Computed values

At the r2SCAN level, the 193Ir Mössbauer spectrum of Y4IrGe3 in Pmm2 shows an Ir quadrupole splitting of 3.54 mm/s, an iridium electric field gradient (Vzz) of 20.8 ×10²¹ V/m² and an asymmetry parameter of the electric field gradient at Ir of 0.80. According to r2SCAN, the 193Ir Mössbauer spectrum of RhIrB in P21/m has an Ir quadrupole splitting of -1.66 mm/s, an iridium electric field gradient (Vzz) of -10.6 ×10²¹ V/m² and an asymmetry parameter of the electric field gradient at Ir of 0.36. According to r2SCAN, the 193Ir Mössbauer spectrum of RhIrPt2 in P4mm has an Ir quadrupole splitting of -0.15 mm/s, an iridium electric field gradient (Vzz) of -0.97 ×10²¹ V/m² and an asymmetry parameter of the electric field gradient at Ir of 0.00. According to r2SCAN, the 197Au Mössbauer spectrum of ScAu2Al2 in I4/mmm has an Au quadrupole splitting of -2.12 mm/s, a gold electric field gradient (Vzz) of -20.0 ×10²¹ V/m² and an asymmetry parameter of the electric field gradient at Au of 0.00.